Simulation summary

Calculations on BaCaSnO4 (Cmcm) with LAK (remark: doubtful: it includes the strain energy of another functional's geometry) yield a formation energy of -2.62 eV per atom.
Calculations on Mo2IrCuAl2 (F222) with PET-OMAD-S (machine-learned potential) yield a formation energy of -0.17 eV per atom.
With PBEsol, we obtain for YPt2Cu3 (Imm2) a formation energy of -0.53 eV per atom.
Calculations on CdZnPb2As4 (I-4) with PBEsol yield a formation energy of 0.05 eV per atom.
Calculations on In3AlN3P (P3m1) with RPA@r²SCAN yield a formation energy of -0.25 eV per atom.
Calculations on Na2SrSnI6 (R3) with r²SCAN+D3(BJ) (remark: doubtful: it includes the strain energy of another functional's geometry) yield a formation energy of -1.55 eV per atom.
Calculations on CaMgSeS (Amm2) with revTPSS yield a formation energy of -1.72 eV per atom.
Calculations on CaInP (P3m1) with PBEsol yield a formation energy of -0.68 eV per atom.
With PBEsol, we obtain for PdZnAgCu (P4mm) a formation energy of -0.11 eV per atom.
With PBEsol, we obtain for In2Ga3AlAs6 (P-4m2) a formation energy of -0.27 eV per atom.
With r²SCAN, we obtain for CdBe3STe3 (R3m) a formation energy of -0.52 eV per atom.
Calculations on Sc2NbVO7 (Cm) with SOGGA yield a formation energy of -2.95 eV per atom.
Calculations on ordered PtTeSe0.5S0.5 (Pm) with HSE06 (remark: doubtful: it includes the strain energy of another functional's geometry) yield a formation energy of -0.43 eV per atom.
With r²SCAN, we obtain for PbSc2RuO6 (R3) a formation energy of -2.40 eV per atom.
With r²SCAN+D3(BJ), we obtain for SrS3 (Aea2) a formation energy of -1.32 eV per atom.
Calculations on InGa3Al2Sb6 (Pmm2) with r²SCAN+D4+SOC (remark: doubtful: it includes the strain energy of another functional's geometry) yield a formation energy of -0.21 eV per atom.